r2SCAN meta-GGA predicts that CaRuSi3 (I4mm) has a quadrupole coupling size (Ru) of 39.6 MHz and a highest NQR line (Ru) of 11.9 MHz.
r2SCAN+rVV10 predicts that C20H24N2O6S2 (P-1) has a quadrupole coupling size (S) of 10.0 MHz and a highest NQR line (S) of 5.09 MHz.
r2SCAN meta-GGA predicts that MnFe2GaN (C2/m) has a quadrupole coupling size (N) of 0.410 MHz and a highest NQR line (N) of 0.403 MHz.
r2SCAN meta-GGA predicts that Na2Sc2TcO6 (C2/m) has a quadrupole coupling size (Sc) of 16.5 MHz, a highest NQR line (Sc) of 3.52 MHz, a field gradient Vzz (Tc) of -3.76 ×10²¹ V/m², a field gradient's asymmetry (Tc) of 0.99, a quadrupole coupling size (Tc) of 11.7 MHz and a highest NQR line (Tc) of 1.79 MHz.